First-principles data

Q: What does r2SCAN with spin–orbit coupling give for Ta₃SIBr₆ (P3m1, No. 156)?
A: The r2SCAN E_g w/ SOC is 1.00 eV.

Task: estimate the r2SCAN with spin–orbit coupling result for K₂Ti(OH)₆ (R3̄, No. 148).
Answer: r2SCAN E_g w/ SOC 3.61 eV

Q: What does r2SCAN with spin–orbit coupling give for FrRa₂Zn₂F₉ (R3m, No. 160)?
A: The r2SCAN E_g w/ SOC is 5.32 eV.

Q: What does r2SCAN with spin–orbit coupling give for InSnAsSe (P3m1, No. 156)?
A: The r2SCAN E_g w/ SOC is 0.30 eV.

Q: What does r2SCAN with spin–orbit coupling give for Ba₂GeTe₅ (Cm, No. 8)?
A: The r2SCAN E_g w/ SOC is 0.31 eV.

Q: What does r2SCAN with spin–orbit coupling give for potassium tetracyanopalladate (P2₁/c, No. 14)?
A: The r2SCAN E_g w/ SOC is 4.22 eV.

Task: estimate the r2SCAN with spin–orbit coupling result for ScIn₃F₆ (Fmmm, No. 69).
Answer: r2SCAN E_g w/ SOC 1.49 eV

Q: What does r2SCAN with spin–orbit coupling give for NaPb2NpO6 (P21/c)?
A: The r2SCAN E_g w/ SOC is 0.82 eV.

Q: What does r2SCAN with spin–orbit coupling give for KH2SI (Pmma)?
A: The r2SCAN E_g w/ SOC is 4.28 eV.

Task: estimate the r2SCAN with spin–orbit coupling result for AgAlSeS (I2₁2₁2₁, No. 24).
Answer: r2SCAN E_g w/ SOC 2.06 eV

Q: What does r2SCAN with spin–orbit coupling give for Li5CuO2S (P4/mmm)?
A: The r2SCAN E_g w/ SOC is 2.62 eV.

Q: What does r2SCAN with spin–orbit coupling give for Rb₂GeW₃O₁₂ (C2, No. 5)?
A: The r2SCAN E_g w/ SOC is 3.16 eV.

Task: estimate the r2SCAN with spin–orbit coupling result for Zn3In2Se6 (P3m1).
Answer: r2SCAN E_g w/ SOC 0.00 eV

Task: estimate the r2SCAN with spin–orbit coupling result for Ac₂NBr₃ (Ibam, No. 72).
Answer: r2SCAN E_g w/ SOC 3.56 eV

Task: estimate the r2SCAN with spin–orbit coupling result for In₂USnO₈ (Cmmm, No. 65).
Answer: r2SCAN E_g w/ SOC 1.83 eV

Task: estimate the r2SCAN with spin–orbit coupling result for Rb₂ZnGeSe₄ (I4̄2m, No. 121).
Answer: r2SCAN E_g w/ SOC 1.94 eV